Simulation summary

[HSE06] Cu₂NiSnO₄ (space group P2/m, No. 10), neutral interstitial O, 32-atom supercell: theoretical largest E_g near the Fermi energy = 0.747 eV, theoretical HOMO-LUMO gap = 0.747 eV, net μ_spin per cell = 10 Bohr magnetons, maximum spin magnetic moment on a single atom = 1.734 Bohr magnetons
[MACE-MPA-0 (machine-learned potential)] Ti₄Nb₃C₃N₄ (space group I4mm, No. 107): bulk modulus K = 282 GPa